DFT results

CH<sub>3</sub>N(CH<sub>2</sub>)CH<sub>2</sub>C(CH<sub>2</sub>)O on Cu(111)
functional: RPBE//rev-vdW-DF2
remark: the same calculation in rev-vdW-DF2 missed its lab check
ΔE<sub>f</sub> [CH<sub>4</sub>(g)/H<sub>2</sub>O(g)/NH<sub>3</sub>(g)/H<sub>2</sub>(g) reference]: 8.67 eV

an interstitial O2 molecule in amorphous In-Ga-Zn oxide (In:Ga:Zn = 1:4:1), at a site beside a void where it rests at charge 0 as a triplet O2 molecule, with O bonded to Zn at 2.37 Å, and O bonded to Zn at 2.50 Å, Fermi level at the conduction band minimum, against O2 gas
functional: HSE06 (relaxed in HSE06)
remark: a learned potential made the glass; not checked against measurements, and a related check on crystals missed; without dispersion; one site in one model
charged-state formation energy (q = 0): 0.86 eV
charged-state formation energy (q = -1): -0.17 eV
charged-state formation energy (q = -2): -0.49 eV

Ru(CH3C(O)CC(CH3)O)(acac)2 adsorbed on Al-terminated RuAl(100), acac: acetylacetonate
functional: rev-vdW-DF2
remark: this method missed its lab check; close to its periodic image, so may depend on the cell's size
ΔE<sub>f</sub> [Ru(s), CH<sub>4</sub>(g), H<sub>2</sub>O(g), H<sub>2</sub>(g) reference]: 11.26 eV

Ir(cyclo[CCH2CH2CHCHCH2CH2CH])(MeCp) adsorbed on Ir(111) precovered with 5.0 O per nm², surface cell area 1.61 nm²
functional: r²SCAN+rVV10//rev-vdW-DF2
remark: the same calculation in rev-vdW-DF2 missed its lab check on clean surfaces
formation energy w.r.t. Ir(s) + CH<sub>4</sub>(g) + H<sub>2</sub>(g): 13.11 eV
shift in adsorption energy vs. the clean surface (positive if weaker): 0.55 eV

interstitial H near the interface of h-BN on monolayer MoS2, 0.5 Å into the h-BN from interface 1, bonded to 1 N at charge +1, bonded to 1 S at charge -1, Fermi level at the VBM of monolayer MoS2, against H2 molecules
functional: HISS
remark: one site in one model; not converged with the cell's size; not checked against measurements
ΔH<sub>f</sub> (q = +1): -0.82 eV

an interstitial O2 molecule in amorphous InGaZnO4 of low density (4.75 g/cm³), at a site beside a void where it rests at charge 0 as a triplet O2 molecule, with O bonded to no metal, and O bonded to Zn at 2.45 Å, Fermi level at the conduction band minimum, against O2 gas
functional: HSE06 (relaxed in HSE06)
remark: a learned potential made the glass; not checked against measurements, and a related check on crystals missed; without dispersion; one site in one model; includes a lasting rearrangement of the glass
charged-state formation energy (q = -1): -0.66 eV
charged-state formation energy (q = -2): -0.66 eV

F-for-O substitution in amorphous Ga-Zn oxide with 5 Ga to every 1 Zn, on a threefold O site with Ga neighbors at 1.87, 1.93 and 1.95 Å in the pristine host, Fermi energy at the conduction band edge, with respect to ½F<sub>2</sub> and ½O<sub>2</sub>
functional: DD-PBE0
remark: a learned potential made the glass; not checked against measurements; one site in one model
charged-state formation energy (q = -1): -0.41 eV

H interstitial near the interface of fully strained Al<sub>0.25</sub>Ga<sub>0.75</sub>N on GaN(0001), 2.5 Å into the Al0.25Ga0.75N from interface 1, the Ga face, (0001), of GaN against Al0.25Ga0.75N, bonded to 1 N at charge +1, bonded to 3 Ga at charge -1, Fermi level at the VBM of GaN, against H2 molecules
functional: HSE
remark: one site in one model; not checked against measurements
ΔH<sub>f</sub> (q = +1): -0.58 eV
ΔH<sub>f</sub> (q = 0): 3.00 eV
ΔH<sub>f</sub> (q = -1): 4.91 eV

MoO(CH<sub>2</sub>CHCH<sub>2</sub>) on O-precovered Mo(110) (10.7 O/nm²), surface cell area 1.12 nm²
functional: rev-vdW-DF2
remark: this method missed its lab check on clean surfaces; the layer rearranges into a higher form than its reference, and a lower one may exist; the layer has a lower arrangement that the search missed
ΔE<sub>f</sub> [Mo(s), CH<sub>4</sub>(g), H<sub>2</sub>O(g), H<sub>2</sub>(g) reference]: 2.18 eV
shift in adsorption energy vs. the clean surface (positive if weaker): 1.73 eV

CH3NCCH adsorbed on Ru(10-11)
functional: rev-vdW-DF2
remark: this method missed its lab check
formation energy (gas-phase references: CH<sub>4</sub>, NH<sub>3</sub>, H<sub>2</sub>): 1.97 eV

interstitial Cl in amorphous Ga-Zn oxide (Ga:Zn = 1:5), mean over sites, Fermi level at the conduction band minimum, against ½Cl2
functional: r²SCAN
remark: a learned potential made the glass; not checked against measurements
charged-state formation energy (q = -1): -1.47 eV

CCHC on Rh(111)
functional: optB88-vdW//rev-vdW-DF2
remark: the same calculation in rev-vdW-DF2 missed its lab check
ΔE<sub>f</sub> [CH<sub>4</sub>(g)/H<sub>2</sub>(g) reference]: 4.00 eV

an O vacancy near the interface of Si4O5N2 on Si(001), 0.3 Å into the amorphous Si4O5N2 from interface 1, at a site bonded to 2 Si, Fermi level at the VBM of Si, against O2 molecules
functional: HSE
remark: one site in one model; not checked against measurements
ΔH<sub>f</sub> (q = 0): 4.65 eV

CH<sub>3</sub>C adsorbate on Ru/Si-terminated RuSi(110) in the CsCl structure
functional: r²SCAN+rVV10//rev-vdW-DF2
remark: the same calculation in rev-vdW-DF2 missed its lab check
ΔE<sub>f</sub> [CH<sub>4</sub>(g)/H<sub>2</sub>(g) reference]: 2.13 eV

CH3CCHC adsorbed on Ni/Si-terminated NiSi(010) (axes b < a < c)
functional: rev-vdW-DF2
remark: this method missed its lab check
ΔE<sub>f</sub> [CH<sub>4</sub>(g)/H<sub>2</sub>(g) reference]: 3.53 eV

SiH2N(C(CH3)(NCH3))(CH3) adsorbed on Co(0001)
functional: rev-vdW-DF2
remark: this method missed its lab check
ΔE<sub>f</sub> [CH<sub>4</sub>(g)/NH<sub>3</sub>(g)/SiH<sub>4</sub>(g)/H<sub>2</sub>(g) reference]: 1.81 eV

Pt(cod) adsorbed on Pt(111), cod: 1,5-cyclooctadiene
functional: rev-vdW-DF2
remark: this method missed its lab check
formation energy w.r.t. Pt(s) + CH<sub>4</sub>(g) + H<sub>2</sub>(g): 6.01 eV

Mo(NH2)Cp2 adsorbed on Mo/N-terminated β-Mo2N(001)
functional: optB88-vdW//rev-vdW-DF2
remark: the same calculation in rev-vdW-DF2 missed its lab check
ΔE<sub>f</sub> [Mo(s), CH<sub>4</sub>(g), NH<sub>3</sub>(g), H<sub>2</sub>(g) reference]: 8.09 eV

F on O's site in amorphous In-Ga-Zn oxide (In:Ga:Zn = 4:2:3), at an O site originally bonded to Ga at 1.89 Å, Ga at 1.92 Å, In at 2.29 Å, In at 2.30 Å, Fermi level at the conduction band minimum, against ½F2 and ½O2
functional: r²SCAN
remark: a learned potential made the glass; not checked against measurements; one site in one model
charged-state formation energy (q = +1): -1.02 eV

O_i defect in amorphous In-Ga oxide, cation ratio In:Ga = 3:1, at a site where it rests at charge 0 as a peroxide ion, with O bonded to In at 2.13 Å, In at 2.32 Å, In at 2.38 Å, and O bonded to In at 2.14 Å, In at 2.15 Å, Fermi level at the conduction band minimum, against ½O2
functional: r²SCAN
remark: a learned potential made the glass; not checked against measurements, and a related check on crystals missed; one site in one model
charged-state formation energy (q = 0): 1.11 eV

SiCl–MoSi<sub>2</sub>(110) adsorption system (tetragonal substrate, molybdenum/silicon surface termination)
functional: r²SCAN+rVV10//rev-vdW-DF2
remark: the same calculation in rev-vdW-DF2 missed its lab check
formation energy (gas-phase references: SiH<sub>4</sub>, HCl, H<sub>2</sub>): -1.62 eV

Pt(cyclo[CCHCHCHCH]) adsorbed on Si-terminated PtSi(011) (axes b < a < c)
functional: rev-vdW-DF2
remark: this method missed its lab check
formation energy w.r.t. Pt(s) + CH<sub>4</sub>(g) + H<sub>2</sub>(g): 5.28 eV

SiIOCH<sub>3</sub> adsorbed on the Si-terminated NbSi<sub>2</sub>(10-12) surface
functional: RPBE//rev-vdW-DF2
remark: the same calculation in rev-vdW-DF2 missed its lab check; the surface itself rearranges; some starts fell apart, so it may be short-lived
ΔE<sub>form</sub> against gas-phase CH<sub>4</sub>, H<sub>2</sub>O, SiH<sub>4</sub>, HI and H<sub>2</sub>: 0.08 eV

Al(iPr-amd)(CH<sub>3</sub>) on the Al/Co-terminated CoAl(110) surface, iPr-amd: N,N'-diisopropylacetamidinate
functional: r²SCAN+rVV10//rev-vdW-DF2
remark: the same calculation in rev-vdW-DF2 missed its lab check; some starts fell apart, so it may be short-lived; the slab's lower magnetic state isn't used
ΔE<sub>f</sub> [Al(s), CH<sub>4</sub>(g), NH<sub>3</sub>(g), H<sub>2</sub>(g) reference]: 5.09 eV

O_i defect in amorphous In-Ga oxide, cation ratio In:Ga = 1:5, at a site where it rests at charge 0 as a peroxide ion, with O bonded to Ga at 1.88 Å, In at 2.13 Å, and O bonded to Ga at 1.96 Å, Ga at 1.98 Å, Fermi level at the conduction band minimum, against ½O2
functional: HISS
remark: a learned potential made the glass; not checked against measurements, and a related check on crystals missed; a single hole may be bound too weakly; one site in one model
charged-state formation energy (q = -1): -0.72 eV

SiI3 adsorbed on Ni-terminated δ-Ni2Si(100) (axes b < a < c)
functional: r²SCAN+rVV10//rev-vdW-DF2
remark: the same calculation in rev-vdW-DF2 missed its lab check; some starts fell apart, so it may be short-lived
formation energy (gas-phase references: HI, SiH<sub>4</sub>, H<sub>2</sub>): -5.11 eV

CH<sub>3</sub>CH<sub>2</sub>CH<sub>2</sub> adsorbate on the N/Ti-terminated TiN(100) facet
functional: rev-vdW-DF2
remark: this method missed its lab check
ΔE<sub>f</sub> [CH<sub>4</sub>(g)/H<sub>2</sub>(g) reference]: 1.83 eV

O interstitial in amorphous In-Ga-Zn-O (In:Ga:Zn = 1:2:1), at a site where it rests at charge 0 as a peroxide ion, with O bonded to Zn at 2.08 Å, Ga at 2.17 Å, In at 2.22 Å, and O bonded to Ga at 2.12 Å, In at 2.18 Å, Fermi level at the conduction band minimum, against ½O2
functional: r²SCAN
remark: a learned potential made the glass; not checked against measurements, and a related check on crystals missed; a single hole may be bound too weakly; one site in one model; a lower form of another sort isn't counted; the holes would rather be in the valence band
charged-state formation energy (q = -1): 0.26 eV

CH<sub>3</sub>CHCHC adsorbed on the Si-terminated CoSi<sub>2</sub>(111) surface
functional: rev-vdW-DF2
remark: this method missed its lab check
ΔE<sub>f</sub> [CH<sub>4</sub>(g)/H<sub>2</sub>(g) reference]: 4.15 eV

SiH<sub>3</sub> adsorbed on the Si-terminated TaSi<sub>2</sub>(10-12) surface
functional: optB88-vdW//rev-vdW-DF2
remark: the same calculation in rev-vdW-DF2 missed its lab check
ΔE<sub>f</sub> [SiH<sub>4</sub>(g)/H<sub>2</sub>(g) reference]: -0.83 eV

Rh(CH<sub>2</sub>CHCH)(CO)<sub>2</sub> adsorbate on the Al/Rh-terminated RhAl(110) facet
functional: r²SCAN+rVV10//rev-vdW-DF2
remark: the same calculation in rev-vdW-DF2 missed its lab check
ΔE<sub>f</sub> [Rh(s), CH<sub>4</sub>(g), H<sub>2</sub>O(g), H<sub>2</sub>(g) reference]: 5.94 eV

interstitial F in amorphous In-Ga-Zn oxide (In:Ga:Zn = 3:1:1), at a site where it rests at charge -1 as a fluoride ion, with F bonded to In at 2.16 Å, In at 2.25 Å, In at 2.49 Å, Fermi level at the conduction band minimum, against ½F2
functional: HSE
remark: a learned potential made the glass; not checked against measurements; one site in one model
charged-state formation energy (q = -1): -3.05 eV